Calculated properties

K2TaNbO6 in Pm, neutral O vacancy (site 1 of 5), 30-atom cell, from the pure elements | BLYP (remark: doubtful: it includes the strain energy of another functional's geometry) | formation energy E_f 5.81 eV
Ni2SbTe2 in P63/mmc, neutral H interstitial, 30-atom cell, from the pure elements | LDA (remark: doubtful: it includes the strain energy of another functional's geometry) | formation energy E_f 0.23 eV
anti-PbCl2-type dirubidium sulfide, neutral Rb vacancy (3-fold site), 24-atom cell, S-rich | PET-OMat-S+D3(BJ) (machine-learned potential) | formation energy E_f 0.32 eV
Ga4Al3As7 in Cm, neutral Ga vacancy (site 4 of 4), 42-atom cell, from the pure elements | PBEsol | formation energy E_f 3.45 eV
SnGe2Si3N8 in Pm, neutral N vacancy (site 8 of 8), 28-atom cell, from the pure elements | PBE | formation energy E_f 4.99 eV
ZrNb3C2N2 in P3m1, neutral H interstitial, 32-atom cell, from the pure elements | LAK (remark: doubtful: it includes the strain energy of another functional's geometry) | formation energy E_f 0.94 eV
cubic perovskite RbZnF3 in Pm-3m, neutral Zn vacancy, 35-atom cell, from the pure elements | MACE-MPA-0 (machine-learned potential) | formation energy E_f 6.14 eV
Ga4Al2As5Sb in P3m1, neutral As on the Ga site (site 4 of 4), 36-atom cell, from the pure elements | PBE | formation energy E_f 1.75 eV